Calculated properties

hexagonal palladium silicide (space group P-62m), zinc impurity atoms dissolved, element-rich limits at μ_i = μ_i(pure element) or where a vacancy formation energy reaches zero, other compounds neglected by optB86b-vdW on r2SCAN geometries (remark: not checked against measurements; this route is in doubt) -> equilibrium activation energy of diffusion as an interstitial, from its most stable site (Pd-rich) 4.82 eV, equilibrium activation energy of diffusion as an interstitial, from its most stable site (Si-rich) 3.57 eV
cubic trimolybdenum silicide (space group Pm-3n), palladium impurity atoms dissolved, element-rich limits at μ_i = μ_i(pure element) or where a vacancy formation energy reaches zero, other compounds neglected by optB86b-vdW on r2SCAN geometries (remark: not checked against measurements) -> equilibrium activation energy of diffusion as an interstitial, from its most stable site (Mo-rich) 6.87 eV, equilibrium activation energy of diffusion as an interstitial, from its most stable site (Si-rich) 6.03 eV